Computed values

amorphous HfO2, one Ar atom by transition-state theory on r2SCAN+rVV10 (remark: not checked against measurements; a learned potential made the glass; uncertain by an order of magnitude or more; a real film may be far more permeable; in some cells a lower path may be missing) => lg P at 25 °C (permeability P in mol/(m·s·Pa), dilute permeant, median over 5 cells) -102.5, lg P at 200 °C (permeability P in mol/(m·s·Pa), dilute permeant, median over 5 cells) -70.0, lg P at 400 °C (permeability P in mol/(m·s·Pa), dilute permeant, median over 5 cells) -53.5